[harmonic transition-state theory on rev-vdW-DF2] the reaction CH3CH2I* → C2H5* + I* on Ru(0001) precovered with 11.8 F per nm², 1.02 nm² cell (remark: this method missed its lab check on clean surfaces' barriers; the layer rearranges into a higher form than its reference, and a lower one may exist; the barrier may be far too high, as the path may not begin at the reactant's lowest pose; only an estimate, as no saddle converged): log10(k_rev/s⁻¹) at 300 °C, per site at unit coverages = -1.0